First-principles data

## CeHf3O8 in P1
r2SCAN results
elastic stiffness C44: 73.8 GPa
elastic stiffness C55: 104 GPa
elastic stiffness C66: 82.3 GPa
elastic stiffness C14: 6.4 GPa
elastic stiffness C15: 21.0 GPa
elastic stiffness C16: 3.2 GPa

## SSe2Zr in P21/m
r²SCAN+rVV10 results
Zr-site Vzz: 0.89 ×10²¹ V/m²
η of the EFG at Zr: 0.07
magnitude of e²qQ/h at the Zr site: 3.77 MHz
max. NQR freq. (Zr): 1.13 MHz
S-site Vzz: 20.7 ×10²¹ V/m²
η of the EFG at S: 0.10

## Ag2Al2GeS6 in C2/m
r²SCAN shifted to the HSE06 gap results
calculated excess of the optical onset over the energy gap: 0.36 eV
optical absorption edge at 10 μm⁻¹ (direct transitions only): 3.10 eV
589 nm absorption coefficient due to k-conserving transitions: 0.00 per μm
ideal PCE at 0.5 μm absorber thickness (direct transitions only): 10.9 %

## Al7Ni5Y in Imm2
r2SCAN results
compression modulus: 141 GPa

## Mg5Rh4Pd in P4/mmm
r2SCAN results
nearest-neighbour bond length d(Mg–Rh): 2.66 angstrom
nearest-neighbour bond length d(Mg–Pd): 2.73 angstrom

## AgCu5Pd4 in P4/mmm
r2SCAN results
perceptual lightness L*: 83
CIELAB a* (+ red, − green): 0.00
CIE b*: 5
CIELAB chroma C*: 5

## AlO4Ta in Pnc2
r2SCAN results
elastic stiffness C11: 414 GPa
elastic stiffness C12: 170 GPa
elastic stiffness C13: 105 GPa
elastic stiffness C22: 391 GPa
elastic stiffness C23: 180 GPa
elastic stiffness C33: 324 GPa

## B12Mg in Fm-3m
r2SCAN results
conduction-band effective mass: 0.25 mₑ

## CsI6ScV in P312
r²SCAN+U+rVV10 results
hole effective mass in the ab plane: 23 mₑ
hole effective mass along [001]: 22 mₑ

## MnNSiY in P4/nmm
r2SCAN results
volume: 14.2 Å³/atom

## Al10Ru2Sc in Cmcm
r2SCAN results
product of resistivity and electron mean free path along the least favourable axis: 47.3 ×10⁻¹⁶ Ω m²

## Ba2CCl2N2 in C2/m
r²SCAN+rVV10 results
VB1–VB2 splitting: 0.00 eV

## Li4Mn3Fe3Sb2O16 in P1
r²SCAN+U results
enthalpy of formation: -1.95 eV per atom

## Ag2La2O2SSe in P4mm
r2SCAN results
bulk/shear modulus ratio: 2.07
speed of sound (longitudinal): 4.31 km/s
transverse sound velocity: 2.33 km/s
average sound speed v_avg: 2.61 km/s
Debye temperature: 288 K
minimum lattice thermal conductivity: 0.69 W m⁻¹ K⁻¹

## BaF6La in P-1
r2SCAN results
VBM offset between the two spin channels: 0.05 eV
spin splitting between the conduction band edges: 5.81 eV

## IrTiZn2 in P21/m, 193Ir Mössbauer parameters
r2SCAN results
Ir isomer shift relative to Ir metal: 0.97 mm/s